Calculations on Ru3RhAl4(110) surface (P4/mmm, no. 123) (4.2 Å thick film) with hybrid DFT (HSE06) (remark: doubtful: it includes the strain energy of another functional's geometry) yield a surface formation energy of 2.57 J m⁻².
Calculations on Sb_{P} in ScZr2P (Cmcm, no. 63) (1 of 6 replaced) with r²SCAN+SOC (remark: doubtful: it includes the strain energy of another functional's geometry) yield an energy of substitution of 1.71 eV.
With SOGGA, we obtain for V_{Ba}⁰ (next to 4 Cu and 8 Sn) in Ba2CuSn3 (Fmmm, no. 69) (24-atom cell, μi = μi(pure element)) (remark: doubtful: it includes the strain energy of another functional's geometry) a formation energy of 3.52 eV.
With DFT (r2SCAN), we obtain for Pt2CuGa (I4/mmm) a ΔHf of -0.52 eV atom⁻¹.
Calculations on In3Ge (I4/mmm, no. 139) with r²SCAN-L yield a ΔHf of 0.15 eV atom⁻¹.
With hybrid DFT (HSE06), we obtain for Br substituting for Se (next to 1 Cu and 2 Sc) in BaScCuSe3 (P21/m) (1 in 12) an energy of substitution of 0.90 eV.
With DFT (r2SCAN), we obtain for V_{H}⁰ in FrAsH (C2/m, no. 12) (36-atom supercell) a total spin magnetic moment of the cell of 1 μB and a largest on-site spin moment of 0.236 μB.
Calculations on InGa2P3(100) surface (C2/m, no. 12) (17.9 Å thick film) with hybrid DFT (HSE06) yield an EA of 3.87 eV.